Calculated properties

formula, system, method, remark, result
isolated slab with 8 metal-atom layers built from bulk ferroelectric Pca21 Hf0.5Zr0.5O2 in the (101) orientation, "polar axis [001], Hf planes alternating with Zr planes, NH-for-O substitution at a coverage of 1 per 37 Å² on each surface", one-shot HSE06 on r2SCAN+rVV10 orbitals and geometries, not checked against measurements; includes the effect of the field from its faces' net charge; the bare film is only metastable; it may have no barrier to the lower form; only metastable, "substitution energy relative to the clean slab, per O replaced by NH, with NH3 as reactant and H2O as by-product (negative if exothermic) 0.915 eV"
freestanding (001)-oriented antipolar Pbca HfO2 thin film with a thickness of 6 cation layers, "H2O adsorbed on both surfaces at 5 per 52 Å² each, indexed to lattice parameters 10.0, 5.2 and 5.0 Å", r2SCAN+rVV10, this method missed its lab check; the bare film is only metastable, binding energy per adsorbed H2O relative to the pristine film (negative for favorable binding) -1.554 eV
a free-standing (110) film of 6 cation layers cut from tetragonal (P42/nmc) ZrO2, "indexed on a 3.6 × 3.6 × 5.2 Å cell, with 2 H2O taken up on each face per 26 Å² cell", r2SCAN+rVV10, this method missed its lab check; the bare film is only metastable, binding energy per adsorbed H2O relative to the pristine film (negative for favorable binding) -1.951 eV
free-standing wurtzite (P6_3mc) AlN(0001) slab with 6 cation layers, "2×2 cell, with 1 × (F⁻ added on the positive face and H⁺ added on the negative face) per 33 Å² cell, faces named by its polarization as cut", PBEsol on r2SCAN+rVV10 geometries, "not checked against measurements; the film left that phase as it relaxed, and what it became depends on the search; the bare film is only metastable", "adsorption energy ΔE_ads of HF on the bare slab, normalized per pair of surface charges added (negative if stabilizing) -8.114 eV"
a free-standing (0001) film of 6 cation layers cut from wurtzite (P63mc) ZnO, "2×2 cell, with 4 × (Cl⁻ added on the positive face and H⁺ added on the negative face) per 36 Å² cell", PBEsol on r2SCAN+rVV10 geometries, not checked against measurements; includes the effect of the field from its faces' net charge; the bare film is only metastable, "adsorption energy ΔE_ads of HCl on the bare slab, normalized per pair of surface charges added (negative if stabilizing) -1.474 eV"